We ran r2SCAN+rVV10 on triclinic TiGeSi2N4O2 [#1] (remark: doubtful: it includes the strain energy of another functional's geometry) and found that its energy of mixing from GeSiN2O and TiSiN2O in the Cc structure is 9.949 meV/atom.